Computed values

one Si atom on free-standing graphene with a single C vacancy whose 3 rim atoms are replaced by N by transition-state theory on HSE06-D3(BJ) on r2SCAN+rVV10 geometries (remark: not checked against measurements; only between two bound sites, not for getting free; leaving the opening costs more; rough, by a factor of ten or more; no tunnelling) -> log10 of the jump frequency in s⁻¹ from the landing site over the through-membrane barrier at 25 °C -40.9, log10 of the jump frequency in s⁻¹ from the landing site over the through-membrane barrier at 400 °C -11.1